DFT results

1. otherwise H-covered Ge(001) with a (2×1) reconstruction, reaction P(SiH3)3(g) → P(SiH3)2* + SiH3* (dissociative adsorption) at the two atoms of one dimer (bare Ge and bare Ge), surface cell area 2.56 nm²: r2SCAN+rVV10 (remark: this method missed its lab check on barriers) activation barrier from the adsorbed state 0.53 eV, transition-state energy relative to the separated reactants -0.82 eV, activation energy of the reverse reaction 1.26 eV